{"formula": "Al2 Au2 Ca1 Sr1", "sg": "P-3m1", "xc": "r2SCAN", "mean Bader charge (Sr) [e]": 1.42, "mean Bader charge (Ca) [e]": 1.38, "mean Bader charge (Au) [e]": -2.37, "mean Bader charge (Al) [e]": 0.97}
{"formula": "Cu2 Pd2 Pt3", "sg": "C2/m", "xc": "r2SCAN", "mean Bader charge (Pd) [e]": -0.01, "mean Bader charge (Pt) [e]": -0.19, "mean Bader charge (Cu) [e]": 0.30}
{"formula": "Ga6 Mn2 Sc3", "sg": "Pnma", "xc": "r2SCAN", "mean Bader charge (Sc) [e]": 1.47, "mean Bader charge (Mn) [e]": 0.06, "mean Bader charge (Ga) [e]": -0.75}
{"formula": "Co1 Ni2", "sg": "I4_1/amd", "xc": "r2SCAN", "mean Bader charge (Co) [e]": 0.18, "mean Bader charge (Ni) [e]": -0.09}
{"formula": "Cu3 Mn1 Zn6", "sg": "P2_1/m", "xc": "r2SCAN", "mean Bader charge (Mn) [e]": 0.39, "mean Bader charge (Cu) [e]": -0.19, "mean Bader charge (Zn) [e]": 0.03}
{"formula": "Au6 Mg1 Zn12", "sg": "R-3", "xc": "r2SCAN", "mean Bader charge (Mg) [e]": 1.62, "mean Bader charge (Au) [e]": -0.92, "mean Bader charge (Zn) [e]": 0.33}
{"formula": "La3 Sn4 Zn4", "sg": "C2/m", "xc": "r2SCAN", "mean Bader charge (La) [e]": 1.44, "mean Bader charge (Zn) [e]": -0.29, "mean Bader charge (Sn) [e]": -0.79}
{"formula": "O5 Sb2 Sr2", "sg": "Pnma", "xc": "r2SCAN", "mean Bader charge (Sr) [e]": 1.65, "mean Bader charge (Sb) [e]": 1.78, "mean Bader charge (O) [e]": -1.37}
{"formula": "Th11Ru12C18", "sg": "I-43m", "xc": "r2SCAN", "mean Bader charge (Th) [e]": 2.00, "mean Bader charge (Ru) [e]": 0.00, "mean Bader charge (C) [e]": -1.23}
{"formula": "Li2 Pu1 S4 Tl2", "sg": "C2/m", "xc": "r2SCAN", "mean Bader charge (Li) [e]": 0.87, "mean Bader charge (Tl) [e]": 0.62, "mean Bader charge (Pu) [e]": 1.95, "mean Bader charge (S) [e]": -1.23}
{"formula": "Au7 In2 Sb2 Zn1", "sg": "I4/mmm", "xc": "r2SCAN", "mean Bader charge (Au) [e]": -0.45, "mean Bader charge (Zn) [e]": 0.68, "mean Bader charge (In) [e]": 0.71, "mean Bader charge (Sb) [e]": 0.52}
{"formula": "Os1 Pt3 Si4 Th2", "sg": "P-4m2", "xc": "r2SCAN", "mean Bader charge (Th) [e]": 1.92, "mean Bader charge (Os) [e]": -1.23, "mean Bader charge (Pt) [e]": -1.93, "mean Bader charge (Si) [e]": 0.79}